Calculated properties

- α-cristobalite SiO2(101) with 4.9 single silanols per nm², band of the bend of OH bonded to Si (mixed with the Si-O stretch of OH bonded to Si; motion of the slab's own bonds; the 2nd highest in wavenumber of 3 such; one mode per cell) at the reacting site before the step B-O-H* + HfCl4 → B-O-HfCl3* + HCl (earlier: BCl3 binds at O-H and loses Cl as HCl, then H2O replaces the grafted group's Cl with OH, releasing HCl (twice)), 1.6 nm² cell: PBEsol (remark: not checked against measurements) infrared intensity per cell for polarization perpendicular to the surface 190 km/mol
- AlN(10-10) with OH and H coadsorbed one per site on all first-layer Al and N atoms respectively, band of the bend of NH bonded to three Al (the lower in wavenumber of 2 such; one mode per cell) at the reacting site before the step O-H* + HfCl4 → O-HfCl3* + HCl, 0.9 nm² per periodic cell: rev-vdW-DF2 (remark: not checked against measurements) infrared intensity per cell for polarization perpendicular to the surface 0.3 km/mol
- hydroxylated (-111) face of monoclinic-phase HfO₂ with singly coordinated OH at 2.3 nm⁻² and bridging OH at 2.3 nm⁻², band of the bend of OH bonded to two Hf (the 3rd highest in wavenumber of 4 such; one mode per cell) at the reacting site after the step O-H* + O-Hf(OH)3* → (O)2Hf(OH)2* + H2O (earlier: HfCl4 binds at O-H and loses Cl as HCl, then H2O replaces the grafted group's Cl with OH, releasing HCl (three times)), 1.3 nm² per periodic cell: rev-vdW-DF2 (remark: not checked against measurements; the product may have lower forms) infrared intensity per cell for polarization perpendicular to the surface 1.1 km/mol
- β-Si₃N₄(0001) covered with NH₂ (6.0 nm⁻²) and NH (6.0 nm⁻²), band of the bend of NH bonded to two Si (mixed with the antisymmetric Si-N stretch of NH bonded to two Si; the higher in wavenumber of 2 such; 2 modes per cell) at the reacting site after the step Mo(CO)6 → Mo(CO)5* + CO, 1.5 nm² per periodic cell: PBEsol (remark: not checked against measurements; the product may have lower forms) infrared intensity per cell for polarization perpendicular to the surface 23 km/mol